{"compound": "amorphous gallium-zinc oxide (5:1 Ga:Zn)", "system": "O atom (neighbours Ga at 1.84 Å (which has 4 O), Ga at 1.89 Å (3 O), Ga at 1.94 Å (5 O); 2.78 Å from the defect) at an O vacancy (charge +1; the missing O was bonded to 3 Ga; nearest metals Ga at 1.6 Å, Ga at 2.3 Å, Ga at 2.5 Å, Ga at 2.9 Å and Ga at 3.3 Å)", "method": "LAK on r²SCAN geometries", "remark": "not checked against measurements; a learned potential made the glass; it may ionize in a larger cell; this form is never the stable one in HSE06", "oxygen-17 isotropic hyperfine coupling (HFC) [MHz]": -71.0, "smallest-magnitude principal component of the oxygen-17 hyperfine interaction [MHz]": -64.9, "¹⁷O hyperfine tensor eigenvalue of second-largest magnitude [MHz]": -65.0, "largest-magnitude principal component of the oxygen-17 hyperfine interaction [MHz]": -83.1}